{"compound": "interstitially incorporated Nb in amorphous WSi2", "system": "relaxed from the largest voids, mean over sites", "method": "r²SCAN", "remark": "a learned potential made the glass", "Bader charge of Nb (at rest) [e]": 0.93, "Bader volume of Nb (at rest) [Å³]": 13.9, "magnetic moment of Nb (at rest) [μB]": 0, "distance from Nb to its nearest atom (at rest) [Å]": 2.52}